Computed values

DFT (r2SCAN) run on Al1 Ga3 P4 (space group No. 121) finished: Ga phonon band center = 179 1/cm, Al phonon band center = 318 1/cm, P phonon band center = 317 1/cm
DFT (r2SCAN) run on Ba2 Lu1 O6 Ru1 (space group No. 225), 300 K finished: median free path of the heat carriers = 25 nm, v_median of heat-carrying phonons = 2.8 km s⁻¹, median relaxation time of heat-carrying phonons = 12 ps